Computed values

Q: What does r²SCAN give for wurtzite ZnS (space group P6_3mc) (2 GPa)?
A: The relative volume variation is -2.339 %.

Q: What does r2SCAN+D3(BJ)-ATM give for VRuPtAu (space group Pmmm) (+3% biaxial strain parallel to (100)) (remark: doubtful)?
A: The net spin moment is 0.1 μB per atom.

Task: estimate the BLYP result for Ag5Ge (space group C2/m).
Answer: DOS within ~0.2 eV of E_F 0.330 states/eV per atom

Q: What does LAK give for K2HfCl2I4 (space group C2/m) (remark: doubtful)?
A: The effective mass of electrons is 1.22 m₀.

Task: estimate the r²SCAN result for RhCu (space group P4/nmm).
Answer: formation energy from the elements 0.0 eV per atom

Task: estimate the HISS result for HfZrSi4C6 (space group Cm).
Answer: cell volume per atom 12 Å³ per atom

Q: What does GGA-PBEsol give for RbPbSbBr5Cl (space group P1) (remark: doubtful)?
A: The hole eff. mass (directional harmonic avg.) is 3.283 m₀.

Task: estimate the rVV10 result for TaMoS3Te (space group P3m1).
Answer: elastic stiffness constant C33 61.96 GPa, elastic stiffness constant C44 9.03 GPa and ν_VRH 0.280

Task: estimate the r²SCAN result for CsAg2ScP2O8 (space group P-3m1).
Answer: cell volume per atom 14 Å³ per atom

Q: What does r²SCAN give for SrMg2InGa (space group Fmm2)?
A: The theoretical VBM–CBM gap is 0.0 eV.

Task: estimate the r²SCAN result for Ag2SbAlS4 (space group I-4).
Answer: mass per unit volume 4.234 g/cc, average nearest-neighbour interatomic distance 2.387 Å, unit-cell edge length a 5.820 Å, c-axis lattice parameter 11.41 Å and average distance from the S site to its 4 nearest neighbors 2.512 Å

Task: estimate the GW (G₀W₀@HSE06) result for CsBrF2 (space group Pnnm) (+1% biaxial strain parallel to (010)).
Answer: theoretical smallest direct gap 8.216 eV

Q: What does HSE give for BaNb2O6 (space group P4/mmm) (remark: doubtful)?
A: The effective mass of electrons is 0.42 m₀.

Task: estimate the PET-OMat-S (machine-learned potential) result for Al5NAs4 (space group Imm2).
Answer: cell volume per atom 20 Å³ per atom

Task: estimate the SevenNet-l3i5 (machine-learned potential) result for Ta3Zr2CN4 (space group P3m1) (remark: without LO-TO splitting).
Answer: top zone-centre optical mode 704 cm⁻¹

Q: What does r²SCAN give for ScLaSi2 (space group Amm2)?
A: The intrinsic resistivity at 300 K is 54 μΩ-cm.

Task: estimate the r²SCAN result for LuAgOS (space group Cmme) (cell parameters taken from LuAuOS).
Answer: average nearest-neighbour interatomic distance 2.314 Å and average distance from the Ag site to its 2 nearest neighbors 2.423 Å

In the lab, Ag (Fm-3m) shows a resistivity of 1.6 μΩ cm (300 K).
Q: What does r²SCAN give for Ag?
A: The intrinsic resistivity at 300 K is 2 μΩ-cm.

Q: What does HSE give for MgCdSeS (space group Pmm2) (under biaxial strain of -2.25% in the (001) plane, other dimensions fixed)?
A: The theoretical VBM–CBM gap is 1.6 eV.

Q: What does GGA-PBEsol give for TiMoSi4C6 (space group Pmm2) (remark: without LO-TO splitting)?
A: The top zone-centre optical mode is 859 cm⁻¹.

Q: What does LDA give for Pt2Au (space group Immm)?
A: The DOS within ~0.2 eV of E_F is 1.392 states/eV per atom and the average v_F is 3.336 10⁵ m/s.

Task: estimate the GGA-PBEsol result for TaHfMo4 (space group P-3m1) (cell parameters taken from TaNbMo4).
Answer: intrinsic resistivity at 300 K 7 μΩ-cm

Task: estimate the HSE result for MgZn5S5Se (space group P3m1) (cell parameters taken from CdZn5S5Se).
Answer: theoretical smallest direct gap 2.725 eV

Task: estimate the r²SCAN result for GaB2P2Sb (space group P3m1).
Answer: formation energy from the elements 0.0 eV per atom